Simulation summary

## chalcopyrite ZnSiAs$_{2}$ [#122], -2% biaxial strain parallel to (100)
mBJ results
directionally averaged hole effective mass (harmonic mean): 0.239 mₑ

## ScTaO4 [C2/c]
r2SCAN results
theoretical lowest direct bandgap: 4.432 eV